Task: estimate the GGA-PBEsol result for As2MnNiSr in I-4m2.
Answer: near-Fermi-level density of states (DOS, window half-width ≈ 0.2 eV) 0.608 states/eV per atom, spin polarization near the Fermi level 37.48 % and maximum atom-resolved spin moment 2.806 μB